With r2SCAN+rVV10, we obtain for a surface O atom (bonded to H and Hf, and to C of the adsorbate; donating an H bond to O; 0.3 Å below the adsorbate-free surface's top heavy atom) beside intact adsorbed acetone on amorphous HfO2 with 6.7 OH per nm² (coverage 0.84 per nm²) (remark: one small patch, and a learned potential made the glass; a bond of the surface opens) a d(O–H) of 0.99 Å, a d(O–Hf) of 2.33 Å, a surface–adsorbate O–C bond length of 1.46 Å and a donated H-bond length (H···O) of 1.82 Å.
With r2SCAN+rVV10, we obtain for a surface O atom (bonded to H and Si, and to Mg of the adsorbate; 0.4 Å below the adsorbate-free surface's top heavy atom) beside the adsorbed product of the step O-H* + O-Mg(C5H5)* → (O)2Mg* + CpH (earlier: MgCp2 binds at O-H and loses Cp as CpH) on a-SiO$_{2}$ with OH coverage of 4.1 nm⁻² (adsorbate coverage of 0.69 per nm²) (remark: one small patch, and a learned potential made the glass; the surface is metastable, as it has a lower form; the product may have lower forms) a d(O–H) of 0.96 Å, a d(O–Si) of 1.69 Å and a surface–adsorbate O–Mg bond length of 2.17 Å.
Calculations on a surface O atom (bonded to H and 2 Al, and to Al of the adsorbate; donating 2 H bonds to O; 0.1 Å above the adsorbate-free surface's top heavy atom) beside intact adsorbed AlHMe2 on hydroxylated α-Al$_{2}$O$_{3}$(0001) (15.3 bridging OH/nm²) (adsorbate coverage of 0.73 per nm²) with r2SCAN+rVV10 yield a d(O–H) of 0.99 Å, a smallest bonded O–Al distance of 1.90 Å, a longest O–Al bond length of 2.16 Å, a surface–adsorbate O–Al bond length of 1.90 Å and a d$_{min}$(H···O) as H-bond donor of 2.02 Å.